Calculations on the reaction Ru(Me-amd)2(CO)2* → Ru(CH3NC(CH3)NCH2)(Me-amd)(CO)2* + H* on Ru(0001) precovered with 1.3 Me-amd per nm² (1.59 nm² cell, Me-amd: N,N'-dimethylacetamidinate) with harmonic transition-state theory on r2SCAN+rVV10//rev-vdW-DF2 (remark: the same calculation in rev-vdW-DF2 missed its lab check on clean surfaces' barriers; the search may have missed a lower arrangement of the layer; may be too fast, as any rise to the separated fragments isn't counted) yield a base-10 logarithm of the forward reaction rate constant in s⁻¹ at 200 °C of 9.2, a base-10 logarithm of the forward reaction rate constant in s⁻¹ at 300 °C of 9.9, a base-10 logarithm of the forward reaction rate constant in s⁻¹ at 400 °C of 10.3 and a log10 of the reactive sticking coefficient at 300 °C, neglecting site blocking by the layer of 0.0.
Calculations on the reaction CH2OH* → CH2* + OH* on Al-terminated D0₂₃-ZrAl3(110) with harmonic transition-state theory on optB88-vdW//rev-vdW-DF2 (remark: the same calculation in rev-vdW-DF2 missed its lab check on barriers) yield a base-10 logarithm of the forward reaction rate constant in s⁻¹ at 200 °C of 7.2, a base-10 logarithm of the forward reaction rate constant in s⁻¹ at 300 °C of 8.3, a base-10 logarithm of the forward reaction rate constant in s⁻¹ at 400 °C of 9.1 and a log10(k_rev/s⁻¹) at 300 °C, per site at unit coverages of -8.9.
With harmonic transition-state theory on RPBE//rev-vdW-DF2, we obtain for the reaction H2* + Cl* → HCl* + H* on Al-terminated Al3Ta(110) precovered with 8.6 Cl per nm² (1.4 nm² of surface per periodic cell) (remark: the surface itself rearranges; an adsorbed state may be short-lived; the layer has a lower arrangement that the search missed; may include a further rebuilding of the surface) a log10 of the forward rate coefficient in s⁻¹ per surface site at 200 °C, for unit coverages of the reactants of -11.1, a log10 of the forward rate coefficient in s⁻¹ per surface site at 300 °C, for unit coverages of the reactants of -7.6 and a log10 of the forward rate coefficient in s⁻¹ per surface site at 400 °C, for unit coverages of the reactants of -5.1.
Calculations on the reaction MoO2I2* → MoO2I* + I* on Mo(321) precovered with 5.4 I per nm² (1.11 nm² cell) with harmonic transition-state theory on r2SCAN+rVV10//rev-vdW-DF2 (remark: the same calculation in rev-vdW-DF2 missed its lab check on clean surfaces' barriers; the layer rearranges into a higher form than its reference, and a lower one may exist; the saddle has no imaginary mode on a rigid slab; may be too fast, as any rise to the separated fragments isn't counted) yield a base-10 logarithm of the forward reaction rate constant in s⁻¹ at 200 °C of -3.9, a base-10 logarithm of the forward reaction rate constant in s⁻¹ at 300 °C of -1.0 and a base-10 logarithm of the forward reaction rate constant in s⁻¹ at 400 °C of 1.1.